First-principles data

## *CH₃CHCH₂ → *CH₂CHCH₂ + *H over Rh(100)
rev-vdW-DF2 results
remark: not checked against measurements
reaction energy for separately adsorbed reactants and products: -0.42 eV

## reaction Hf(CH3O)(MeCp)2(CH2)* → Hf(CH3O)(MeCp)2* + CH2* on Hf/N-terminated HfN(100)
optB88-vdW//rev-vdW-DF2 results
remark: this method puts whole depositions too far uphill
reaction energy for separately adsorbed reactants and products: 0.51 eV

## loss of one H atom from adsorbed CH₃CH₂I to the Ir(111) surface, leaving CH₃CHI* and H*, at a fluorine precoverage of 11.6 atoms per nm², 1.03 nm² surface supercell
RPBE//rev-vdW-DF2 results
remark: not checked against measurements
reaction energy for separately adsorbed reactants and products: 0.63 eV

## the reaction ZrI* → Zr* + I* on Al-terminated D023-ZrAl3(110)
RPBE//rev-vdW-DF2 results
remark: this method puts whole depositions too far uphill
reaction energy for separately adsorbed reactants and products: 0.69 eV

## otherwise H-covered Ge(001)-2×1, reaction Cl* + H* → HCl(g) (recombinative desorption) at neighbouring atoms of two dimers in one row (Ge-Cl and Si-H), 2.56 nm² cell
rev-vdW-DF2//r2SCAN+rVV10 results
remark: not checked against measurements
energy of reaction to the separated products: 2.29 eV

## otherwise clean AlN(10-10) surface, reaction In(CH3)2* + H* → InCH3* + CH4(g) (elimination from an adsorbed fragment; the group's CH3 leaves with the other site's H) at two bonded surface atoms (Al-H and N-In(CH3)2), 1.23 nm² surface cell
RPBE//r2SCAN+rVV10 results
remark: not checked against measurements; other bonds change too; the surface rearranged as it relaxed
ΔE_rxn (to separated products): -0.87 eV
reaction energy to the adsorbed products, before desorption: -0.78 eV
energy required to desorb the gaseous product: -0.09 eV

## bond-breaking step that turns adsorbed CH₂C(C)CH₂ into adsorbed CH₂C(C)CH plus hydrogen adatom on Al/Ru-terminated RuAl(110)
r2SCAN+rVV10//rev-vdW-DF2 results
remark: not checked against measurements; the slab's lower magnetic state isn't used
reaction energy for separately adsorbed reactants and products: -0.18 eV

## amorphous Ga2O3, reaction Ga-O + HCl → Ga-Cl + H-O of one molecule with one Ga-O bond, at one 1.84 Å bond picked as typical, with the attacked Ga bonded to 4 O, and the leaving O to 3 Ga at angles of 114° and 114° to the bond
PBE0-D3(BJ) on r2SCAN+rVV10 geometries results
remark: the same calculation in r2SCAN+rVV10 missed its lab check on reaction energies; a learned potential made the glass; other bonds change too; the search is unsure in glasses with a metal; the molecule falls apart with no barrier; the attacked bond doesn't fully break
reaction energy relative to the gas-phase molecule and the pristine glass (negative = exothermic): 0.83 eV